{"formula": "La11Cr4ThN20 (lanthanum chromium thorium nitride)", "sg": "No. 5", "xc": "r²SCAN", "volume per atom [Å^3/atom]": 15}
{"formula": "V16PtAg8Ca3O48", "sg": "No. 75", "xc": "r2SCANh", "volume per atom [Å^3/atom]": 14}